Calculated properties

FeRuSi4 (P4/mmm), periodic 1/1 multilayer; WC; reflectance at 589 nm: 43.42 %; real refractive index (589 nm): 3.930; k (589 nm): 1.865; real refractive index (193 nm): 2.417; k (193 nm): 3.030
AlGaB2N3Sb (R3m), periodic 1/1 multilayer; GAM; density of states within about 0.4 eV of the Fermi energy: 0.102 states/eV per atom
MgZnSi (Pmmn), periodic 2/2 multilayer; PET-OMat-S (machine-learned potential); G_Hill: 29.78 GPa; VRH-averaged elastic modulus E: 76.25 GPa; ν_VRH: 0.280; aggregate compressional wave velocity V_P: 5.377 km/s; v_t (polycrystal): 2.972 km/s; θ_D from elastic constants: 367.3 K
Ga2AlBP3Sb (P3m1), 1 + 1 superlattice; LDA; density of states within about 0.4 eV of the Fermi energy: 0.157 states/eV per atom
CaIrPtSiGe (P21/m), periodic 2/2 multilayer; r2SCAN; theoretical density: 9.952 g/cm^3; mean nearest-neighbour distance: 2.566 Å; unit-cell parameter a: 8.302 Å; unit-cell edge length b: 4.156 Å; c lattice constant: 10.21 Å; cell angle beta (conventional cell): 90.09 deg
NiPtZn6 (P4/mmm), periodic 1/1 multilayer; AM05 (remark: doubtful: it includes the strain energy of another functional's geometry); enthalpy of formation: -0.28 eV per atom
Ta2WTi (P4/mmm); EAM (force field); G_Hill: 74.10 GPa; VRH-averaged elastic modulus E: 196.1 GPa; stiffness matrix element C11: 251.3 GPa; stiffness matrix element C12: 150.5 GPa; stiffness matrix element C13: 155.9 GPa; stiffness matrix element C33: 236.1 GPa
Ta5V5Ru2 (Pmma), periodic 2/2 multilayer; PET-MAD-S 1.6 (machine-learned potential); V/N: 15.3 A^3/atom
half-Heusler YbPtSb; r2SCAN; stiffness matrix element C11: 151.0 GPa; stiffness matrix element C12: 67.21 GPa
ordered Hg0.5Zn0.25Cd0.25S (Cm), periodic 1/1 multilayer; HSE06; V/N: 24.3 A^3/atom
MoWIrPt5 (Cm), 2 + 2 superlattice; PBEsol; V/N: 14.9 A^3/atom
MgHfZr (P2/m), periodic 1/1 multilayer; r2SCAN; average distance from Zr to its 12 nearest neighbors: 3.180 Å; average distance from Hf to its 12 nearest neighbors: 3.177 Å